r²SCAN run on Ga5InP3Sb3 (P3m1), -3% biaxial strain parallel to (11-20) finished: energy relative to the unstrained cell = 19.65 meV/atom, mean in-plane stress, positive in tension = -3.978 GPa
MEAM (force field) run on Ni4Mn3Co (P4/mmm), uniaxial strain ∥ [110]: +2.4%, transverse dimensions constant (remark: not the ground state) finished: energy relative to the unstrained cell = 4.627 meV/atom, uniaxial stress, positive in tension = 5.246 GPa
MACE-MPA-0+D3(BJ) (machine-learned potential) run on CuNa4KO2Se (P4/mmm), +3% strain applied along the [001] axis finished: energy relative to the unstrained cell = 3.523 meV/atom, uniaxial stress, positive in tension = 1.703 GPa
r²SCAN run on chalcopyrite CuBSe2 (I-42d), -1.5% biaxial strain in the (100) plane finished: energy relative to the unstrained cell = 3.666 meV/atom, mean in-plane stress, positive in tension = -2.348 GPa
PET-OMat-S (machine-learned potential) run on Sn2In7 (P-31m), biaxially strained by +1.6% in the (11-20) plane, cell otherwise fixed finished: energy relative to the unstrained cell = 3.354 meV/atom, mean in-plane stress, positive in tension = 1.149 GPa
rVV10 run on MgSnO3 (magnesium metastannate) (P21/m), -3% biaxial strain parallel to (001) finished: energy relative to the unstrained cell = 11.01 meV/atom, mean in-plane stress, positive in tension = -4.309 GPa
PET-OMAD-S (machine-learned potential) run on hexagonal β-CuCNS, +3.6% shear, axes [0001] and [1-100] finished: energy relative to the unstrained cell = 0.567 meV/atom, shear stress = 0.305 GPa
SevenNet-l3i5 (machine-learned potential) run on Al2PtNi (P4/mmm), uniaxial strain ∥ [001]: +1.6%, transverse dimensions constant (remark: doubtful: it relaxed to a cell whose proportions differ from the given one's by over 8%) finished: energy relative to the unstrained cell = 2.351 meV/atom, uniaxial stress, positive in tension = 3.465 GPa
HSE06+D3(BJ) run on Zr4P2Se3S (Pm), -1.5% strain applied along the [100] axis finished: energy relative to the unstrained cell = 2.304 meV/atom, uniaxial stress, positive in tension = -2.374 GPa
SevenNet-0 (machine-learned potential) run on AlCr2B (P63/mmc), -1.6% strain applied along the [11-20] axis finished: energy relative to the unstrained cell = 1.117 meV/atom, uniaxial stress, positive in tension = -2.067 GPa
CHGNet 0.3.0 (machine-learned potential) run on ZnMg3Se4 (Amm2), +1% biaxial strain parallel to (010) finished: energy relative to the unstrained cell = 0.626 meV/atom, mean in-plane stress, positive in tension = 0.363 GPa
SevenNet-l3i5 (machine-learned potential) run on monoclinic gallia, +2% biaxial strain parallel to (001) finished: energy relative to the unstrained cell = 8.589 meV/atom, mean in-plane stress, positive in tension = 6.166 GPa
PBEsol run on NaBrF2 (P63/mmc), uniaxial strain ∥ [0001]: -1.5%, transverse dimensions constant finished: energy relative to the unstrained cell = 0.911 meV/atom, uniaxial stress, positive in tension = -1.074 GPa
PBEsol run on Al7P2As3Sb2 (R3m), +1.5% biaxial strain in the (10-10) plane finished: energy relative to the unstrained cell = 4.484 meV/atom, mean in-plane stress, positive in tension = 1.982 GPa
r²SCAN run on SnPb2CaTe4 (P2/m), uniaxial strain ∥ [001]: +2.4%, transverse dimensions constant finished: energy relative to the unstrained cell = 4.274 meV/atom, uniaxial stress, positive in tension = 1.647 GPa
r²SCAN run on AlGaAsSb (Pmm2), -0.8% biaxial strain parallel to (001) finished: energy relative to the unstrained cell = 1.021 meV/atom, mean in-plane stress, positive in tension = -0.835 GPa